DFT results

Compound; Space group; System; Functional; Remark; Result
Ba5Sr4; I4/mmm, no. 139; neutral strontium-on-barium antisite (next to 4 Ba and 4 Sr), 27-atom cell; optB88-vdW; -; density of states within about 0.4 eV of the Fermi level 1.431 states/eV per atom
ferroelectric lithium niobate; R3c, no. 161; silicon incorporated on the lithium sublattice, 12.5% Si; r²SCAN+rVV10; -; "net spin moment of the cell 3 μB; largest spin moment on one atom 0.268 μB"
thorium nitride iodide (ThNI); P4/nmm, no. 129; two-dimensional (2D) nanosheet, 3 layers; rVV10; -; ionization energy 6.03 eV
Hf5Zr3Pt2Cu2; Cm; -; GAM; -; density of states within about 0.4 eV of the Fermi level 0.709 states/eV per atom
Ti4GeC2Bi; P-6m2, no. 187; (11-20)-oriented surface, 6.3 Å film; r²SCAN+SOC; -; density of states within about 0.2 eV of the Fermi level 0.645 states/eV per atom
Pt2PdAu9; P4/mmm, no. 123; zinc incorporated on the gold sublattice (site 2 of 4), 1 in 18; DFT-r2SCAN; -; "lattice constant c 12.15 Å; mean distance from the doped site to its 12 nearest neighbours 2.834 Å; change in volume per atom -0.804 %"
Zr4Ag; I4/mmm, no. 139; (101)-oriented surface, 9.4 Å film; DFT-PBEsol; -; "mean distance to the nearest neighbour 2.983 Å; distance between the film's outermost nuclei 8.409 Å; shortest distance between two atoms 2.945 Å"
NiPd5Sn8; P1; -; MACE-MPA-0 (machine-learned potential); -; energy of formation -0.43 eV/atom
CaMgCu; P4/nmm; (100) surface, 16.9 Å film; DFT-r2SCAN; -; work function 3.08 eV
Sc4AgIn2Ga; R-3m; (10-10) surface, 5.6 Å film; WC; -; density of states within about 0.2 eV of the Fermi level 1.243 states/eV per atom
Al4AsSb3; P3m1, no. 156; (11-20)-oriented surface, 6.4 Å film; DFT-r2SCAN; -; computed smallest direct gap 0.919 eV
NiCu2Sn4; C2/m, no. 12; -; DFT-HSE06; doubtful: it includes the strain energy of another functional's geometry; energy of formation -0.09 eV/atom